Calculated properties

Within transition-state theory on rev-vdW-DF2//r²SCAN+rVV10, the reaction O-[C3H9Si]* + AlCl3 → O-AlCl2* + [C3H9Si]Cl at a full inhibitor layer of (dimethylamino)trimethylsilane (bound by SiMe3(NMe2) + H* → SiC3H9* + C2H7N; 0.7 per nm²) on methylated amorphous SiO2 as a model for SiOCH, with 2.8 Si–CH3 nm⁻² and 1.4 OH nm⁻² (1.45 nm² cell, gas at 10 Pa) (remark: not checked against measurements; one patch of a glass that a learned potential made; the slab may have a lower form; with estimated vibrations) is found to have an Arrhenius activation energy for reaction from the adsorbed state (250 °C) of 1.29 eV, a common logarithm of the forward reaction rate coefficient (per second, from the adsorbed state) at 250 °C of 0.6, a log10 of the back-reaction rate constant in s⁻¹ at 250 °C of 1.2, an activation energy from the local Arrhenius slope for gaseous product desorption at 250 °C of 0.96 eV, a log10 k_des (k_des in s⁻¹) for the gaseous product at 250 °C of 10.0 and a lg of the reactive collision probability at the surface at 250 °C of -8.0.
Within transition-state theory on optB88-vdW//r²SCAN+rVV10, the reaction APTES → SiC9H23NO3* (in which the surface's N-Si bond parts; APTES = (3-aminopropyl)triethoxysilane) on a-Si3N4 surface bearing 4.3 NH2 groups and 4.3 NH groups per nm² (1.16 nm² cell, gas at 10 Pa) (remark: r2SCAN+rVV10 missed its lab check on sticking probabilities; crowded by its periodic images; its edge-sharing tetrahedra may be unusually reactive; one patch of a glass that a learned potential made; the slab has a lower form; with estimated vibrations) is found to have an Arrhenius activation energy for reaction from the adsorbed state (250 °C) of 1.54 eV, a common logarithm of the forward reaction rate coefficient (per second, from the adsorbed state) at 250 °C of -0.3 and a log10(r_fwd / s⁻¹) per site at 250 °C, reverse reaction neglected of -3.0.